Computed values

PBEsol gives the band of the bend of OH bonded to Si (mixed with the Si-O stretch of O bonded to B and Si; Si-O stretch of OH bonded to Si; 2 modes per cell) at the reacting site after the step O-H* + BCl3 → O-BCl2* + HCl on low-cristobalite SiO2(101) (single-silanol coverage: 4.9 nm⁻²) (1.6 nm² per periodic cell) (remark: not checked against measurements; the product may have lower forms; rough, from few k-points) a per-cell infrared absorption intensity summed over x and y in the surface plane of 200 km/mol.